Co3Ni4 [I4/mmm], Ag substituting for Ni (site 2 of 2), 12.5% Ag by PBEsol+DMFT -> largest lasting moment of a d shell in the paramagnet 1.313 μB, largest instantaneous moment of a d shell 1.760 μB
Zr2RhPt3Si4 [P-4m2], neutral missing silicon atom (site 1 of 3), 40-atom host supercell by PBEsol+DMFT -> largest lasting moment of a d shell in the paramagnet 0.000 μB, largest instantaneous moment of a d shell 1.183 μB
Nb2W4C3N3 [P3m1], Ta substituting for Nb (next to 6 C), 25% Ta by PBEsol+DMFT -> largest lasting moment of a d shell in the paramagnet 0.100 μB, largest instantaneous moment of a d shell 1.653 μB
WV3Se8 [Cm] by PBEsol+DMFT -> largest lasting moment of a d shell in the paramagnet 0.576 μB, largest instantaneous moment of a d shell 1.889 μB, mass enhancement of the quasiparticles 1.513
Cu3Mo2O9 [P-1], copper-site zinc (site 1 of 3), substitution level 1/6 by PBEsol+DMFT -> largest lasting moment of a d shell in the paramagnet 0.839 μB, largest instantaneous moment of a d shell 0.942 μB
VB [P2_1/m] by PBEsol+DMFT -> largest lasting moment of a d shell in the paramagnet 0.054 μB, largest instantaneous moment of a d shell 1.765 μB, mass enhancement of the quasiparticles 1.178
Heusler TiCo2Al [Fm-3m], (110) surface, 6.1 Å film by PBEsol+DMFT -> largest lasting moment of a d shell in the paramagnet 0.223 μB, largest instantaneous moment of a d shell 1.611 μB, mass enhancement of the quasiparticles 1.379
Cu3Au-type PtNi3 by PBEsol+DMFT -> largest lasting moment of a d shell in the paramagnet 0.306 μB, largest instantaneous moment of a d shell 1.053 μB, mass enhancement of the quasiparticles 1.944
Co2PtNi3Al6, (100)-oriented slab, thickness ≈ 12 Å, indexed as {102} in the underlying tetragonal cell, Ir substituted for the outermost Co by PBEsol+DMFT -> largest lasting moment of a d shell in the paramagnet 0.325 μB, largest instantaneous moment of a d shell 1.353 μB, mass enhancement of the quasiparticles 1.297
Co2Ni2Cu(10-10) [P-3m1], 6.4 Å thick film by PBEsol+DMFT -> largest lasting moment of a d shell in the paramagnet 1.623 μB, largest instantaneous moment of a d shell 1.870 μB, mass enhancement of the quasiparticles 3.316
TiIrSi [Pnma] by PBEsol+DMFT -> largest lasting moment of a d shell in the paramagnet 0.183 μB, largest instantaneous moment of a d shell 1.604 μB
VPd3, (111)-oriented slab, thickness ≈ 11 Å, Zn substituted for the outermost Pd by PBEsol+DMFT -> largest lasting moment of a d shell in the paramagnet 3.451 μB, largest instantaneous moment of a d shell 3.626 μB
Mn3Si [Fm-3m], silicon-site palladium, substitution level 1/8 by PBEsol+DMFT -> largest lasting moment of a d shell in the paramagnet 3.229 μB, largest instantaneous moment of a d shell 3.465 μB
Cd2MnNbO6 [C2] by PBEsol+DMFT (remark: not the ground state) -> largest lasting moment of a d shell in the paramagnet 3.886 μB, largest instantaneous moment of a d shell 3.967 μB
YMnB4 [Pbam] by PBEsol+DMFT -> largest lasting moment of a d shell in the paramagnet 0.696 μB, largest instantaneous moment of a d shell 1.968 μB
Mg4Co [C2/c] by PBEsol+DMFT -> largest lasting moment of a d shell in the paramagnet 0.582 μB, largest instantaneous moment of a d shell 1.364 μB, mass enhancement of the quasiparticles 1.976